compound & case & expt. & theory & CBM depth below vacuum [eV] \\
\hline
(11-20) hexagonal cadmium telluride surface & 4.6-Å-thick slab & CdTe (F-43m): electron affinity 4.4 eV (approximate value) & HSE06@PBE & 3.01 \\